DFT results

We ran a collision-limit estimate on r²SCAN-D4//PBE0-D3(BJ) on the gas-phase reaction Sc(iBu)Cl2 → ScCl2 + iBu (remark: not checked against measurements) and found that its log10 of an upper bound on the high-pressure rate constant in s⁻¹ (200 °C) is -10.6, its log10 of an upper bound on the high-pressure rate constant in s⁻¹ (300 °C) is -5.3 and its log10 of an upper bound on the high-pressure rate constant in s⁻¹ (400 °C) is -1.6.

When the gas-phase reaction TeCl(NEt2) → TeCl + NEt2 is calculated with a collision-limit estimate on ωB97M-V//PBE0-D3(BJ) (remark: not checked against measurements; spin-orbit coupling is treated only roughly), the log10 of an upper bound on the high-pressure rate constant in s⁻¹ (200 °C) is -1.9, the log10 of an upper bound on the high-pressure rate constant in s⁻¹ (300 °C) is 1.7 and the log10 of an upper bound on the high-pressure rate constant in s⁻¹ (400 °C) is 4.2.

We ran a collision-limit estimate on PBE0-D3(BJ) on the gas-phase reaction NbBr3 → NbBr2 + Br (remark: not checked against measurements) and found that its log10 of an upper bound on the high-pressure rate constant in s⁻¹ (200 °C) is -23.1, its log10 of an upper bound on the high-pressure rate constant in s⁻¹ (300 °C) is -16.2 and its log10 of an upper bound on the high-pressure rate constant in s⁻¹ (400 °C) is -11.4.

We ran a collision-limit estimate on PBE0-D3(BJ) on the gas-phase reaction Y(dmap)3 → Y(dmap)2 + dmap (dmap: 1-dimethylamino-2-propoxo) (remark: not checked against measurements; the functionals disagree widely) and found that its log10 of an upper bound on the high-pressure rate constant in s⁻¹ (200 °C) is -34.2, its log10 of an upper bound on the high-pressure rate constant in s⁻¹ (300 °C) is -24.5 and its log10 of an upper bound on the high-pressure rate constant in s⁻¹ (400 °C) is -17.6.